At the LAK on r²SCAN geometries level, an O atom (bonded to 2 In and 1 Ga; to 3 In and 1 Ga without the defect; 2.24 Å from the defect) at an O vacancy (charge +2; the missing O was bonded to 1 In and 2 Ga; nearest metals Ga at 2.1 Å, In at 2.1 Å, Ga at 2.2 Å, Ga at 2.6 Å and Ga at 3.4 Å) in amorphous In-Ga oxide (In:Ga = 1:2) (remark: such values missed their lab check; a learned potential made the glass) shows a nuclear quadrupole coupling constant C_Q of ¹⁷O of 3.59 MHz.

According to HSE06//r²SCAN+rVV10, diamond(100)-(2×1), with one H on each dimer atom, after replacing 7.9 H per nm² by Br (1.01 nm² cell) (remark: r2SCAN+rVV10 missed its lab check on level shifts) has a valence-band maximum (VBM) of the upper half-slab on the absolute vacuum scale of -6.72 eV and a lowest empty level of the top half of the slab, measured from vacuum of -1.70 eV.

According to RPBE//rev-vdW-DF2, the dmbd (2,3-dimethylbutadiene) H-loss step Ru(dmbd)(CO)₃* → Ru(CH₃C(CH₂)C(CH₂)CH₂)(CO)₃* + H* on Ru(101̄5) precovered with 5.9 NH per nm² (1.69 nm² cell, dmbd: 2,3-dimethylbutadiene) (remark: the barrier may be far too high, as the path may not begin at the reactant's lowest pose; the layer rearranges into a higher form than its reference, and a lower one may exist; the search may have missed a lower arrangement of the layer; the clean surface was searched harder than the layer; further bonds break past the saddle) has a ΔE_a,app (covered − clean), with gas-phase reference states of 1.49 eV.

At the rev-vdW-DF2//r²SCAN+rVV10 level, the ligand transfer O* + SO2Cl2 → O-SO2Cl* + Cl*, which hands Cl to a top Hf atom (originally bonded to 5 O) on clean a-HfO₂ (1.19 nm² cell) (remark: not checked against measurements; one patch of a glass that a learned potential made) shows an E(TS) − E(adsorbed state) of 0.43 eV and a saddle-point energy relative to the separated reactants of -0.36 eV.